First-principles data

Compound, Symmetry, Case, Functional, Result, measured
TaNbS6, Pm, -, rev-vdW-DF2, D_calc 5.36 g/cm^3; energy relative to the most stable decomposition products 36 meV atom⁻¹; density of states at the Fermi energy 0.26 per eV per atom, -
BaTiF6, R-3m, -, r2SCAN, D_calc 4.34 g/cm^3; energy relative to the most stable decomposition products -96 meV atom⁻¹; E_coh per atom 5.47 eV atom⁻¹, -
BrCLa, No. 12, -, r2SCAN+rVV10, D_calc 5.07 g/cm^3; energy relative to the most stable decomposition products 24 meV atom⁻¹; E_coh per atom 5.79 eV atom⁻¹; density of states at the Fermi energy 0.38 per eV per atom, -
ClSSb, No. 62, -, r2SCAN+rVV10, D_calc 4.15 g/cm^3; energy relative to the most stable decomposition products -12 meV atom⁻¹; E_coh per atom 3.08 eV atom⁻¹, -
RhSeCl, P63mc, -, r2SCAN, D_calc 5.45 g/cm^3; energy relative to the most stable decomposition products -68 meV atom⁻¹; E_coh per atom 3.83 eV atom⁻¹, -
Na7TlSe2, I4/mmm, -, r2SCAN+rVV10, D_calc 3.25 g/cm^3; energy relative to the most stable decomposition products 32 meV atom⁻¹; E_coh per atom 2.33 eV atom⁻¹; density of states at the Fermi energy 0.21 per eV per atom, -
VNiB2, Pnma, -, r2SCAN, D_calc 6.37 g/cm^3; energy relative to the most stable decomposition products 81 meV atom⁻¹; E_coh per atom 5.98 eV atom⁻¹; density of states at the Fermi energy 0.38 per eV per atom, -
CoGe3Nb4, No. 140, -, r2SCAN, D_calc 8.57 g/cm^3; energy relative to the most stable decomposition products 103 meV atom⁻¹; E_coh per atom 5.69 eV atom⁻¹; density of states at the Fermi energy 0.55 per eV per atom, -
AlBiTe, No. 166, -, optB86b-vdW, D_calc 6.02 g/cm^3; energy relative to the most stable decomposition products 58 meV atom⁻¹; density of states at the Fermi energy 0.04 per eV per atom, -
Ge2H3LiO6, No. 8, -, r2SCAN, D_calc 4.17 g/cm^3; energy relative to the most stable decomposition products -3 meV atom⁻¹; E_coh per atom 4.39 eV atom⁻¹, -
Li2O11Si5, No. 5, -, r2SCAN+rVV10, D_calc 2.28 g/cm^3; E_coh per atom 6.19 eV atom⁻¹, -
HfO35Ta15, No. 1, -, r2SCAN, D_calc 8.74 g/cm^3; energy relative to the most stable decomposition products 76 meV atom⁻¹; E_coh per atom 7.37 eV atom⁻¹; density of states at the Fermi energy 0.11 per eV per atom, -
ClF2H2Hg5, No. 12, -, r2SCAN+rVV10, D_calc 7.91 g/cm^3; E_coh per atom 1.86 eV atom⁻¹; density of states at the Fermi energy 0.11 per eV per atom, -
Cr2Na2O7, No. 12, no spin, r2SCAN, D_calc 2.71 g/cm^3; E_coh per atom 4.59 eV atom⁻¹, "Cr2Na2O7 (P-1): density = 2.52 g/cm³ (286 K), cohesive energy = 4730.6 kJ/mol (enthalpy of atomisation at 298.15 K)"
As2CaCu2Mg, No. 58, -, r2SCAN, D_calc 5.13 g/cm^3; E_coh per atom 3.52 eV atom⁻¹; density of states at the Fermi energy 0.032 per eV per atom, -
Ni2Si5P7, Imm2, -, r2SCAN, D_calc 3.25 g/cm^3; E_coh per atom 4.29 eV atom⁻¹; density of states at the Fermi energy 0.175 per eV per atom, -